Ge₃Si₂C₃ in Fmm2, orthorhombic was studied in HISS, where its calculated smallest direct gap equals 1.419 eV. Si2N2O in Cmc21 (+4.5% biaxial strain in the (001) plane, other dimensions held) was studied in HSE06, where its calculated smallest direct gap equals 5.810 eV. Within DSH, Ti₄Ni₄In₂BiSb in I4̄, tetragonal is found to have a calculated smallest direct gap of 0.188 eV. Within HSE06, Y2Sc2InN5 in R3m is found to have a calculated smallest direct gap of 2.257 eV. Within r2SCAN, InTaO₄ in Cmmm, orthorhombic (-1% axial strain in the [100] direction) is found to have a calculated smallest direct gap of 3.041 eV. Within CAM-B3LYP, KSrBiBr₆ in P312, trigonal is found to have a calculated smallest direct gap of 7.116 eV, a shear modulus (Hill average) of 4.65 GPa, a Young's modulus (Hill average) of 12.20 GPa, an elastic constant C11 of 23.10 GPa, an elastic constant C12 of 12.53 GPa and an elastic constant C13 of 7.00 GPa. ordered LiBa₀.₅Ca₀.₅P in P3̄m1, trigonal was studied in HSE06, where its calculated smallest direct gap equals 1.724 eV. Within r2SCAN+D3(BJ)-ATM, Sr2ZrTiO6 in C2/m (+0.8% biaxial strain in the (001) plane) is found to have a calculated smallest direct gap of 3.109 eV.